Simulation summary

* ScZnVO4 (Imma, no. 74), substitutional nitrogen on the oxygen site (next to 2 Sc, 1 V and 1 Zn), substituted fraction x = 1/16: r²SCAN lattice constant a 5.937 Å, lattice constant b 6.145 Å, lattice constant c 8.581 Å, mean distance from the doped site to its 4 nearest neighbours 2.020 Å, change in volume per atom 0.448 %
* (010) Ba3Zn4Ge2 surface (C2/m, no. 12), d_slab = 8.8 Å: r²SCAN work function 2.60 eV
* Ga2TeS (C2/m, no. 12), nanosheet, 1 layer thick: PBEsol+D3(BJ) mean electron effective mass 0.19 m_e
* (11-20) dipotassium ditelluride surface (P63/mmc, no. 194), d_slab = 5.6 Å: HSE12 electron affinity 1.80 eV
* monoclinic lanthanum tantalate (P21/c, no. 14), substitutional carbon on the oxygen site (site 3 of 4), dopant: C, 3.12%: TASK net spin moment of the cell 2 μB, largest spin moment on one atom 0.775 μB
* Heusler Co2FeSi, substitutional platinum on the iron site, dopant: Pt, 12.5%: optB86b-vdW density of states within about 0.4 eV of the Fermi level 1.048 states/eV per atom, spin polarisation near the Fermi level -61.84 %, net spin moment of the cell 38.68 μB, largest spin moment on one atom 2.761 μB
* MgGa2HfO6 (R3, no. 146), neutral oxygen monovacancy (site 2 of 2), 40-atom supercell, referenced to the pure elements: MS-PBEl (remark: doubtful: it includes the strain energy of another functional's geometry) formation energy 4.68 eV
* CrPd9Ag2 (P4/mmm, no. 123), substitutional copper on the palladium site (site 1 of 4), substituted fraction x = 1/18: r²SCAN (remark: not the ground state) density of states within about 0.4 eV of the Fermi level 0.961 states/eV per atom, spin polarisation near the Fermi level 22.02 %, net spin moment of the cell 6.363 μB, largest spin moment on one atom 3.281 μB
* Ir7NiSn4 (C2/m, no. 12): HSE theoretical band gap 0.00 eV
* (100) TiTa2Nb2 surface (C2/m, no. 12), d_slab = 20.0 Å: GGA-PBEsol work function 3.95 eV
* (100) FrLiZnPo2 surface (I-4m2, no. 119), d_slab = 4.6 Å: HISS theoretical band gap 2.23 eV
* Hf2ZrTiN4 (P4mm), S substituting for N (next to 1 Hf, 1 Ti and 4 Zr), 1 in 16: r²SCAN-L density of states within about 0.4 eV of the Fermi level 0.385 states/eV per atom